Zn2AlSi in Fm-3m (at 12 GPa) was studied in DFT-PBEsol (remark: doubtful), where its density of states within about 0.2 eV of the Fermi level equals 0.410 states/eV per atom and its mean Fermi velocity equals 10.64 10⁵ m/s.